Calculations on Na$_{2}$TlBiCl$_{6}$ (#146) with HSE06 yield a calculated minimum direct band gap of 4.69 eV, a calculated electronic band gap E$_{g}$ with SOC included of 3.35 eV and a calculated minimum direct band gap with spin-orbit coupling of 3.37 eV. Calculations on Cu$_{5}$P (#65) with r2SCAN (remark: metallic, and in good metals electrons carry most of the heat) yield a B/G ratio of 3.05, a longitudinal speed of sound of 5.18 km/s, a shear-wave speed c$_{s}$ of 2.48 km/s, an average sound velocity of 2.79 km/s, a Debye temperature of 366 K and a minimum lattice thermal conductivity of 1.1 W/(m·K). With r2SCAN + spin-orbit coupling, we obtain for C$_{13}$H$_{11}$Cl$_{2}$N (#2) a valence-band spin-splitting energy of 0.00 meV, an α (VB spin splitting) of 0.00 eV Å, a conduction band spin-splitting energy of 0.00 meV and a conduction-band spin-splitting constant α of 0.00 eV Å. Calculations on CsNaMgO$_{2}$ (#15) with HSE06 yield a calculated band-gap energy of 4.68 eV. With r2SCAN, we obtain for HfIrCuSn (#216) an average Bader volume of Hf of 13.1 Å^3, an average Bader volume of Ir of 22.8 Å^3, an average Bader volume of Cu of 13.2 Å^3 and an average Bader volume of Sn of 17.6 Å^3. With r2SCAN, we obtain for Bi$_{2}$InTaO$_{7}$ (#74) an electron band mass of 0.60 m0. Calculations on Cs$_{2}$NaSmBr$_{6}$ (#225) with r2SCAN+rVV10 yield an electron band mass of 1.60 m0. Calculations on Y$_{4}$Ni$_{3}$Bi$_{8}$ (#115) with r2SCAN+rVV10 yield a Bi 6p electron count per atom (filled states) of 3.5 and a centre of gravity of the occupied Bi 6p states with respect to the Fermi energy of -2.93 eV. Calculations on BaSr$_{3}$Pd$_{2}$O$_{4}$F$_{4}$ (#99) with r2SCAN yield a plasma frequency ω$_{p}$ of 1.78 eV, a v$_{F}$,rms of 2.68 ×10⁵ m/s, a ρ$_{0}$ × λ of 64.9 ×10⁻¹⁶ Ω m², a plasma frequency along the direction where it is lowest of 0.02 eV, an ω$_{p}$,max of 2.18 eV and an electrical resistivity times electron mean free path (ρ·λ) for transport along the best axis of 43.3 ×10⁻¹⁶ Ω m². With r2SCAN, we obtain for Y6CuAl5 (Cmmm) a R(450 nm) of 55 %, a R(550 nm) of 58 %, a R(633 nm) of 59 % and a R(650 nm) of 59 %. With r2SCAN, we obtain for Mg$_{2}$AuZn (#11) a R(450 nm) of 72 %, a R(550 nm) of 74 %, a R(633 nm) of 74 % and a R(650 nm) of 74 %. With r2SCAN, we obtain for Ag$_{2}$Ga$_{3}$Al$_{6}$ (#166) a N(E$_{F}$) of 0.36 per eV per atom. Calculations on Sc$_{4}$C$_{2}$Bi (#166) with r2SCAN yield an ε″ (interband, 3 eV) of 9.5 and an ε″ (interband, 5 eV) of 7.2. With r2SCAN, we obtain for YOs$_{4}$P$_{12}$ (#204) a real part of the dielectric constant at a wavelength of 633 nm of 18 and an absorptive part ε$_{2}$ of the complex permittivity for 633 nm light of 15. Calculations on RhPdPt$_{2}$ (#166) with r2SCAN yield a minimum rhodium–platinum bond distance d$_{min}$ of 2.74 angstrom and a NN Pd–Pd separation of 2.76 angstrom. Calculations on ZrF4 (P-1) with r2SCAN yield a stiffness coefficient c$_{24}$ of -10.8 GPa, a stiffness coefficient c$_{25}$ of -7.7 GPa, a stiffness coefficient c$_{26}$ of -12.2 GPa, a stiffness coefficient c$_{34}$ of -1.5 GPa, a stiffness coefficient c$_{35}$ of -17.0 GPa and a stiffness coefficient c$_{36}$ of -29.7 GPa.